First-principles data

RuB₂, (110)-oriented film, about 7 Å thick, with phosphorus in place of the outermost boron by DFT-PBEsol => near-Fermi-level density of states (DOS, window half-width ≈ 0.2 eV) 0.462 states/eV per atom
GdHg (No. 221) by DFT-PBEsol => near-Fermi-level density of states (DOS, window half-width ≈ 0.2 eV) 1.264 states/eV per atom, average electron speed at the Fermi level 2.874 10⁵ m/s, DOS spin polarization near EF 23.17 %, maximum local spin moment 7.223 Bohr magnetons
Hf₂MoSi₂ (No. 127) by TM => near-Fermi-level density of states (DOS, window half-width ≈ 0.2 eV) 0.308 states/eV per atom
(110)-oriented Ge₃Te₄ surface (No. 12), 11.4 Å thick film by DFT-r2SCAN => near-Fermi-level density of states (DOS, window half-width ≈ 0.2 eV) 0.342 states/eV per atom
Au₄Ag₃Sn₂ (No. 12) by DFT (LDA) => near-Fermi-level density of states (DOS, window half-width ≈ 0.2 eV) 0.245 states/eV per atom
MgSc₂Pd₄Sn (No. 166) by DFT-r2SCAN => near-Fermi-level density of states (DOS, window half-width ≈ 0.2 eV) 0.370 states/eV per atom
ScZr₂N₃, (101̄0)-oriented film, approximately 11 Å thick, {211} in cubic notation, with phosphorus replacing the outermost nitrogen by DFT-HSE06 => near-Fermi-level density of states (DOS, window half-width ≈ 0.2 eV) 0.324 states/eV per atom
(010)-oriented ordered W₀.₅Mo₀.₅ surface (No. 67), 4.5 Å thick film by DFT-r2SCAN => near-Fermi-level density of states (DOS, window half-width ≈ 0.2 eV) 0.950 states/eV per atom
Sr2Pt2Sn (C2/c), (100) surface, 9.8 Å film by DFT-PBEsol (remark: doubtful) => near-Fermi-level density of states (DOS, window half-width ≈ 0.2 eV) 0.387 states/eV per atom
PdAl4Si (R-3m), (11-20) surface, 8.5 Å film by DFT-HSE06 (remark: doubtful) => near-Fermi-level density of states (DOS, window half-width ≈ 0.2 eV) 0.325 states/eV per atom
BaSnBi₂ (No. 63) by vdW-DF3-opt2 (remark: doubtful) => near-Fermi-level density of states (DOS, window half-width ≈ 0.2 eV) 0.426 states/eV per atom
(112̄0)-oriented Nb₃WCN₃ surface (No. 156), 5.9 Å thick film by DFT-r2SCAN => near-Fermi-level density of states (DOS, window half-width ≈ 0.2 eV) 0.591 states/eV per atom
Ir₂In₃, (0001)-oriented film, about 11 Å thick, with cadmium in place of the outermost indium by optB88-vdW => near-Fermi-level density of states (DOS, window half-width ≈ 0.2 eV) 0.456 states/eV per atom
Li₃In₂ (No. 166) by DFT-r2SCAN => near-Fermi-level density of states (DOS, window half-width ≈ 0.2 eV) 0.197 states/eV per atom
(100)-oriented La₂Rh₂In surface (No. 127), 7.6 Å thick film by DFT-r2SCAN => near-Fermi-level density of states (DOS, window half-width ≈ 0.2 eV) 0.436 states/eV per atom
IrCo, (010)-oriented film, thickness ≈ 8 Å, indexed as {0001} in the underlying hexagonal cell, Ni substituted for the outermost Co by DFT-r2SCAN => near-Fermi-level density of states (DOS, window half-width ≈ 0.2 eV) 1.193 states/eV per atom, DOS spin polarization near EF -5.69 %, maximum local spin moment 1.968 Bohr magnetons